{"formula": "gaseous c-C5F8", "case": "name: octafluorocyclopentene", "xc": "ωB97M-V//ωB97X-D3(BJ)", "C 2p weight in the hole orbital created by vertical ionization [%]": 60, "F 2p weight in the hole orbital created by vertical ionization [%]": 33, "vacated-MO fraction outside the free atoms' occupied AO shells (vertical ionization) [%]": 7, "r_rms of the orbital vacated on vertical ionisation [Å]": 1.5}
{"formula": "gaseous LaMeCl2", "case": "name: dichloro(methyl)lanthanum", "xc": "ωB97M-V//ωB97X-D3(BJ)", "C 2p weight in the hole orbital created by vertical ionization [%]": 69, "La 5d weight in the hole orbital created by vertical ionization [%]": 11, "C 2s weight in the hole orbital created by vertical ionization [%]": 4, "r_rms of the orbital vacated on vertical ionisation [Å]": 1.6}